Computed values

Q: What does r2SCAN meta-GGA give for the DyRhSb(201) surface [Pnma]?
A: The electron work function is 3.6 eV.